Simulation summary

We ran DFT (r2SCAN) on SrCu2AgSb2 (P-3m1) and found that its states at Fermi level with spin-orbit coupling is 0.47 per eV per atom.
When Ba3InHf2O9 (P-3m1) is calculated with DFT (r2SCAN), the formation energy is -3.1 eV per atom.
We ran DFT (r2SCAN) on ordered In1.75Ga0.25O3 (C2/c) and found that its elastic constant (C46) is 0.6 GPa.
When Zn3Mn3O8 (C2/m) is calculated with r2SCAN+U, the mean Bader basin volume (Zn) is 10.0 Å³, the mean Bader basin volume (Mn) is 7.4 Å³ and the mean Bader basin volume (O) is 11.9 Å³.
When FrLi5(BO3)2 (C2/c) is calculated with DFT (r2SCAN), the hole mass (at 3° from the normal to the ab plane) is 2.6 m_e and the hole mass (along b) is 4.9 m_e.
We ran r2SCAN+rVV10 on LaAuSbS (R-3m) and found that its interband ε2 (0.5 eV) is 6.2, its interband ε2 (0.75 eV) is 9.7, its interband ε2 (1 eV) is 16, its interband ε2 (1.25 eV) is 17, its interband ε2 (1.5 eV) is 11 and its interband ε2 (2 eV) is 8.4.
When Na6CuF8 (I4/mmm) is calculated with DFT (r2SCAN), the electron density of states mass is 10 m_e, the effective density of conduction states at 300 K is 8.2e+20 per cm³, the distance to the next conduction band of its spin is 3.08 eV, the distance to the conduction bottom of the other spin is 2.95 eV, the hole mass is 30 m_e and the hole density of states mass is 12 m_e.
When Hf2ZrGe (Cmcm) is calculated with DFT (r2SCAN), the elastic constant (C11) is 196 GPa, the elastic constant (C12) is 67.7 GPa, the elastic constant (C13) is 99.1 GPa, the elastic constant (C22) is 223 GPa, the elastic constant (C23) is 77.9 GPa and the elastic constant (C33) is 215 GPa.
When BaWO4 (P2_1/m) is calculated with hybrid DFT (HSE06), the theoretical least direct gap is 3.90 eV, the theoretical band gap with spin-orbit coupling is 3.83 eV and the theoretical least direct gap with spin-orbit coupling is 3.83 eV.
When Sr3Al2As4 (Pnnm) is calculated with r2SCAN+rVV10 shifted to the HSE06 gap, the refractive index at long wavelengths is 2.85, the electronic permittivity is 8.12, the refractive index at 589 nm is 3.23, the birefringence at long wavelengths is 0.084, the birefringence at 589 nm is 0.274 and the onset of direct absorption at 1 per μm is 1.66 eV.
We ran DFT (r2SCAN) on LiBa2ReN4 (P21/m) and found that its gap slope with pressure is 5.8 meV/GPa, its theoretical gap slope with log volume is -0.37 eV, its theoretical least direct gap slope with log volume is -0.37 eV and its hydrostatic bulk modulus is 62.9 GPa.
We ran DFT (r2SCAN) on Cs3GdSb2O6 (P-3m1) and found that its site moments (Gd) is 6.87 μB.